We ran rev-vdW-DF2 on the (0 2 1) surface of scandium monosilicide (space group Cmcm) (outer planes as cut: Si/Sc/Sc/Si at depths of 0.0/1.1/1.3/2.4 Å, axes: 4.0 × 9.9 × 3.7 Å) (remark: not checked against measurements) and found that its surface formation energy is 1.83 J m-2.

We ran r²SCAN + T-matrix and Boltzmann transport on a vacancy on O's site in bixbyite In2O3 (space group Ia-3) (charge +2, no free-carrier scattering, 1e20 defects/cm³) (remark: this method missed its lab check on dopants that give free carriers; the defect's scattering is probably a little low; the change in the bonds probably reaches beyond the atoms calculated; a lower structure may have been missed; this charge state may not be the stable one) and found that its thermal conductivity (lattice part, 200 K) is 18.4 W m-1 K-1, its thermal conductivity (lattice part, 400 K) is 8.70 W m-1 K-1 and its thermal conductivity (lattice part, 600 K) is 5.94 W m-1 K-1.

We ran harmonic transition-state theory on optB88-vdW//rev-vdW-DF2 on the reaction CH3NH2* → CH3NH* + H* on Mo(321) (remark: the same calculation in rev-vdW-DF2 missed its lab check on barriers) and found that its log10(k<sub>1</sub>/s⁻¹), forward step, T = 200 °C is 7.0, its log10(k<sub>1</sub>/s⁻¹), forward step, T = 300 °C is 8.0, its log10(k<sub>1</sub>/s⁻¹), forward step, T = 400 °C is 8.7, its log10 k<sub>b</sub> (s⁻¹ per site, unit coverages) at 300 °C is -3.8 and its log10 of the fraction of gas-phase collisions with the surface that lead to reaction at 300 °C is 0.0.

We ran r2SCAN meta-GGA on fluorine hopping between interstitial positions in zinc blende gallium(III) phosphide (path: the lowest for long-range travel, charge -1) (remark: not checked against measurements) and found that its migration energy barrier is 1.11 eV, its activation volume for migration (positive when the barrier increases with pressure) is 0.2 Å3, its rate of change of the diffusion barrier with equibiaxial tensile strain in the (001) plane is -1 meV/%, its lowest (signed) strain coefficient of the migration energy among orientations, under uniaxial tension along [110] is -33 meV/% and its maximum strain derivative of the migration barrier over orientations, uniaxial stress along [110] (tensile strain positive) is 32 meV/%.

When an N vacancy near the interface of Si<sub>3</sub>N<sub>4</sub> on the polar faces of GaN (GaN side of interface 2, the N-face (000-1) of GaN facing Si<sub>3</sub>N<sub>4</sub>, 6.0 Å in, 4 Ga neighbours) is calculated with HSE06 hybrid DFT (remark: one site in one model), the total spin moment in charge state -1 is 0.00 μB and the R<sub>min</sub>(Ga-Ga) across the vacancy (charge -1) is 2.66 angstrom.

When gaseous MoBr4⁻ (quartet, anion of: molybdenum tetrabromide) is calculated with ωB97X-D3(BJ), the net atomic charge of molybdenum in the Hirshfeld scheme is 0.36 e, the least positive Hirshfeld charge at a single Br center is -0.37 e, the maximum Hirshfeld partial charge among the Br atoms is -0.31 e, the Hirshfeld spin on Mo is 2.48, the lowest Hirshfeld atomic spin density among the Br atoms is 0.12 and the most positive spin population of an individual bromine atom from Hirshfeld analysis is 0.14.

When an O atom (neighbours Ga at 1.83 Å (which has 4 O), Zn at 1.93 Å (4 O), In at 2.10 Å (5 O)) in melt-quenched amorphous InGaZnO<sub>4</sub> (quench rate 270 K/ps) (no defects, quench #1, broadening = 1 eV, energy calibrated to expt. ZnO peak) is calculated with r²SCAN with half a core hole (remark: not checked against measurements; a learned potential made the glass), the X-ray absorption cross-section σ at O K-edge peak 1 of 2 is 0.94 Mb and the σ<sub>peak</sub> (O K-edge, 2nd of 2 peaks) is 1.32 Mb.

When substitutional germanium on the zirconium site (GeZr) in monoclinic zirconium oxide (space group P2<sub>1</sub>/c) (total spin moment of 0 μB in the 0 charge state and 1 μB in the -1 charge state) is calculated with HSE06 hybrid DFT (remark: one charge is never the lowest (negative U); such values missed their lab check), the energy released on relaxing charge state 0 from the equilibrium geometry of charge state -1 to its own is 1.92 eV, the Huang–Rhys S of the final charge state 0 after a vertical transition at the geometry of charge state -1 is 44, the effective phonon energy ħΩ in charge state 0, along the 0/-1 configuration coordinate is 41 meV and the effective phonon energy ħΩ in charge state -1, along the 0/-1 configuration coordinate is 28 meV.

When a surface Si atom (bonded to 3 Si, and to O of the adsorbate; 2.6 Å below the adsorbate-free surface's top heavy atom; one of 3 alike) beside reacted RuO4 (split into O2Ru (on Si) and 2 × O (on Si)) on 2×1-reconstructed Si(100) slab with both atoms of every dimer singly H-terminated (adsorbed at an areal density of 0.85/nm²) is calculated with r²SCAN on r²SCAN+rVV10 geometries (remark: other products may be lower), the atoms-in-molecules (AIM) charge on Si in the ground state is 0.68 e, the final-state Bader charge of Si, including the core-hole charge is -0.45 e and the spread of the Si 2p3/2 initial-state shifts across like atoms (highest minus lowest) is 0.06 eV.

When an oxygen–zirconium divacancy (VO–VZr) in ordered Hf<sub>0.5</sub>Zr<sub>0.5</sub>O<sub>2</sub> (space group Pc) (polar orthorhombic phase, Hf and Zr in alternate (001) planes, charge -3, spin 1/2, on the O site with 1 Hf and 2 Zr at a mean 2.11 Å, about C1 symmetry, nucleus: O with 2 Hf at 2.13 to 2.22 Å and 2 Zr at 2.13 to 2.26 Å, 5.59 Å from the atom with the most spin) is calculated with HSE06 hybrid DFT, the ¹⁷O principal hyperfine coupling constant (smallest in magnitude) is -12.1 MHz, the intermediate-magnitude principal value of the ¹⁷O hyperfine tensor is -12.2 MHz, the ¹⁷O principal hyperfine coupling constant (largest in magnitude) is -15.4 MHz and the core correction A<sub>1c</sub> to the ¹⁷O Fermi-contact hyperfine coupling is 0.49 MHz.

When a threefold-coordinated Ga with a dangling bond, bonded to two As and one O, near the interface of Al<sub>2</sub>O<sub>3</sub> on the cation-terminated In<sub>0.5</sub>Ga<sub>0.5</sub>As(001) surface (0.5 Å into the In0.5Ga0.5As from interface 2, the lower cation-terminated (001) face of In0.5Ga0.5As against Al2O3, total charge 0, reaction: among the atoms of Ga• + HF, a step that breaks In-As, In-F, Al-O and O-H and forms Ga-F, In-H and Al-F) is calculated with LC-ωPBE (remark: one path at one site in one model; a more direct path may be much lower; not checked against measurements), the transition-state energy, E<sub>TS</sub>, with the bare neutral dangling bond and HF in the gas phase as the energy zero is 0.16 eV.

When a single adatom of Mo on Ru(0001) with one quarter of its top-layer sites taken by Zr is calculated with transition-state theory on r²SCAN+rVV10 (remark: not checked against measurements; the added element's arrangement is assumed), the hopping rate per path in the easiest direction at 25 °C is 5.3e-24 s⁻¹, the hopping rate per path in the easiest direction at 100 °C is 8.9e-17 s⁻¹, the hopping rate per path in the easiest direction at 250 °C is 1.5e-08 s⁻¹ and the hopping rate per path in the easiest direction at 400 °C is 0.00057 s⁻¹.

When an In atom (bonded to 5 O; 2.97 Å from the defect) at an O vacancy (charge 0; the missing O was bonded to 1 In and 2 Ga; nearest metals Ga at 1.5 Å, In at 1.7 Å, Ga at 2.9 Å, In at 3.0 Å and Zn at 3.2 Å) in a-In–Ga–Zn–O with cation ratio In:Ga:Zn = 4:2:3 is calculated with LAK on r²SCAN geometries (remark: such values missed their lab check, which had only other elements; a learned potential made the glass), the QCC C_Q for In-115 is -107 MHz.

When the gas-phase dissociative ionization e⁻ + Ta(NtBu)Cl3 → TaCl3⁺ + NtBu + 2 e⁻ is calculated with PBE0-D3(BJ)//ωB97X-D3(BJ) (remark: not checked against measurements), the thermochemical threshold at 0 K is 13.69 eV.

When the transition state for WF<sub>6</sub> + Si(CH<sub>3</sub>)(OSiH<sub>3</sub>)<sub>3</sub> → W(CH<sub>3</sub>)F<sub>5</sub> + SiF(OSiH<sub>3</sub>)<sub>3</sub> in the gas phase (singlet path; second reactant: a molecular model of a methyl; surface modeled: a low-k organosilicate) is calculated with ωB97X-D3(BJ), the Si···F separation in the nascent bond is 1.88 angstrom and the Mayer bond order of the incipient Si···F bond is 0.52.

When an isolated pair of neutral Cr and Hf atoms (lowest electronic state found, spin-unrestricted) is calculated with scalar-relativistic r²SCAN, the ⟨S²⟩ at 1.3 Å is 0.00, the ⟨S²⟩ at 1.4 Å is 0.00, the ⟨S²⟩ at 1.5 Å is 2.01, the ⟨S²⟩ at 1.6 Å is 2.04, the ⟨S²⟩ at 1.8 Å is 2.41 and the ⟨S²⟩ at 2 Å is 6.26.